Simulation summary

Formula, Space group, Functional, Result
C7H8N2S, P21/c, r2SCAN, r2SCAN-calculated gap in the absence of spin-orbit effects 2.87 eV
C3H6N8O3, P21/c, r2SCAN+rVV10, formation energy -0.04 eV/atom
Br6NpU, C2/m, r2SCAN+rVV10, density of states effective mass for electrons 24 m0; NC (300 K) 3e+21 cm⁻³; separation between the lowest conduction band and the next one of the same spin 0.05 eV; mdh* 28 m0; 300 K effective density of valence-band states NV 3.6e+21 cm⁻³; valence-band separation Ev1 − Ev2 within the VBM spin channel 0.01 eV
CsH2I, Pmmn, r2SCAN+rVV10, density of states effective mass for electrons 1.4 m0; NC (300 K) 4.3e+19 cm⁻³; CB1–CB2 separation 0.38 eV; hole effective mass 2.7 m0; mdh* 7.1 m0; 300 K effective density of valence-band states NV 4.8e+20 cm⁻³
Bi2O9SrTa2, Aea2, r2SCAN, conduction-band effective mass 0.51 m0
AlSn4Sr2Zn3, P-4m2, r2SCAN, volume per atom 24.8 A^3/atom
H6K2MnO6, R-3, r2SCAN+U, Vzz(H) 3.79 ×10²¹ V/m²; (Vxx − Vyy)/Vzz at the H site 0.04; H NQCC (absolute value) 0.262 MHz; highest H NQR frequency 0.199 MHz
PtTiZn, Cmcm, r2SCAN, elastic shear modulus 53.7 GPa; Young's modulus 146 GPa; Poisson's ratio 0.36; calculated density 11.1 g cm⁻³; inverse volume compressibility 171 GPa; universal elastic anisotropy index 1.6